PtCoGeSi in #99, at the lattice parameters of PtTiGeSi | HSE06 (remark: doubtful) | density of electronic states g(E) within roughly 0.2 eV on either side of the Fermi level 0.231 states/eV per atom | spin polarization P close to the Fermi level 47.68 %
LaGd5IrSe2 in #38 | r2SCAN | mean atomic volume 26.2 Å³/atom